one-shot HSE06 on r²SCAN+rVV10 orbitals and geometries gives a free-standing rutile (P42/mnm) TiO2(110) slab with 6 cation layers (dopants in the surface cation layer: 1 Ce for Ti in a bare 2×1 cell of 38 Å²) (remark: not checked against measurements) a solution energy (taking up fluorite CeO2 and giving off rutile TiO2) of 1.397 eV per Ce.
LDA on r²SCAN+rVV10 geometries predicts that a free-standing (001) film of 6 cation layers cut from polar orthorhombic (Pca21) ZrO2 (polar axis c, 1×2 cell, with 2 × (OH⁻ added on the positive face and H⁺ added on the negative face), doped with 1 Ce for Zr per 53 Å² cell, dopants in the middle layers) (remark: not checked against measurements) has a solution energy per Ce from fluorite-type (C1) CeO2, precipitating monoclinic ZrO2 of 0.294 eV per Ce.